Calculated properties

NiSi (nickel silicide) [Pnma, #62], randomly located carbon interstitial defects (C_i), 12.0 per 100 host lattice sites, initially placed at the site picked by a machine-learned interatomic potential; LDA on PBEsol geometries (remark: the interstitials may not be on their most stable site; the lattice partly rebuilt itself on relaxing; a cell changed shape, which a film might not allow); density of states at the Fermi level 0.32 states/(eV atom)
the gas-phase ion-pair formation e⁻ + ZrF3(NMe2) → ZrF3⁺ + NMe2⁻ + e⁻; r2SCAN-D4//ωB97X-D3(BJ) (remark: not checked against measurements); thermochemical threshold energy at 0 K 11.13 eV